Calculated properties

r²SCAN predicts that neutral Pt on the Sb site (Pt_Sb) in Hf2FePtSb2 (I-42d) (24-atom cell) has an average outward relaxation of the first-neighbor shell around the defect of -0.030 angstrom and a displacement d_max of the most displaced host atom of 0.161 angstrom. r²SCAN+SOC predicts that ordered Mg0.8Zn0.2In (110) (P4/mmm) (4.5 Å film) (remark: doubtful: it includes the strain energy of another functional's geometry) has a surface energy of 0.6 J/m2. HSE06 gives Au3In4Bi3 (P3m1) a DOS within ~0.4 eV of EF of 0.353 states/eV per atom. r²SCAN+rVV10 gives the (101) surface of Mg2Pt4Pd2B (I4/mmm) (9.3 Å film) a surface energy of 2.0 J/m2. TM gives LiAg3ZrSe4 (P-43m) a formation energy from the elements of -0.6 eV/atom. HSE06 predicts that ordered In0.8Al0.2P0.2Sb0.8 (100) (Imm2) (8.9 Å film) has a surface energy of 0.4 J/m2. HSE12s+SOC predicts that Cs3Bi2 (C2/c) has a DOS within ~0.4 eV of EF of 0.492 states/eV per atom. PET-OMat-S (machine-learned potential) predicts that Ca2Zn2AsPH2 (Cm) has a polycrystalline shear modulus in the Voigt-Reuss-Hill approximation of 40.66 GPa, an E_Hill of 98.27 GPa, a maximum phonon frequency at Γ (simulation cell) of 1357 1/cm, a mixing enthalpy with respect to P63mc CaZnPH and P63mc CaZnAsH of 2.036 meV/atom, a νH of 0.208 and a polycrystalline longitudinal sound velocity of 5.411 km/s. r²SCAN+SOC predicts that ThZn4 (100) (I4/mmm) (4.2 Å film) (remark: doubtful) has a DOS within ~0.2 eV of EF of 0.656 states/eV per atom. PET-OMat-S (machine-learned potential) gives an Al dopant on a Sn site (Al_Sn) in Au7AgIn2Sn2 (C2/m) (1 in 4) a substitutional energy of 0.2 eV. r²SCAN predicts that a neutral N vacancy (V_N) (site 3 of 8) in ordered In0.125Al0.875N (Pm) (32-atom cell) (remark: doubtful: the moment doesn't fit the electron count, so bands are partly filled on this k-mesh) has a theoretical width of the largest electronic gap close to EF of 2.326 eV and a theoretical highest occupied to lowest unoccupied eigenvalue gap of 0.000 eV. HSE06 gives Ba2MgAu (11-20) (R3m) (14.2 Å film) a work function Φ of 2.7 eV. r²SCAN gives SrMn2Si2 (Fmmm) a polycrystalline longitudinal sound velocity of 5.773 km/s, a vt (polycrystal) of 3.622 km/s and a θD from elastic constants of 440.4 K. rVV10 predicts that As3Se4 (R-3m) has a volume of 24 A^3/atom. r²SCAN predicts that ordered K0.5Li0.5CuCl2 (001) (I222) (16.0 Å film) has an electron affinity (EA) of 2.7 eV. BEEF-vdW predicts that an atomically thin sheet of HfV2SnS8 (Pm) (2 layers) has a DOS within ~0.2 eV of EF of 0.396 states/eV per atom, a spin polarization near the Fermi level of 93.07 % and a maximum local spin moment of 1.117 Bohr magnetons. HISS gives Ta5Fe (P4/mmm) a theoretical electronic band gap of 0.0 eV. r²SCAN+SOC predicts that the (001) surface of Ag8Al (I4/mmm) (6.1 Å film) has a work function Φ of 4.3 eV. rVV10 predicts that Ru substituting for Nb in 2H-NbSe2 (P63/mmc) (1 in 8) has a spin polarization near the Fermi level of -5.51 %. HSE06 predicts that Ba8Au2P2TeSeS2 (Pm) has a theoretical electronic band gap of 1.0 eV. PET-OMat-S (machine-learned potential) predicts that Se substituting for Sb in Sr3BSbO3 (P63/mmc) (1 in 6) has a substitutional energy of -1.2 eV. HSE06 predicts that BaYNO (100) (Pca2_1) (3.6 Å film) has a theoretical electronic band gap of 1.7 eV. r²SCAN gives a neutral Ta vacancy (V_Ta) in TaNi (P4/mmm) (32-atom cell) a DOS within ~0.4 eV of EF of 0.917 states/eV per atom. LDA gives a neutral Ba vacancy (V_Ba) in BaScAuSe3 (P2_1/m) (24-atom cell, from the pure elements) (remark: doubtful: it includes the strain energy of another functional's geometry) a defect formation energy of 5.2 eV.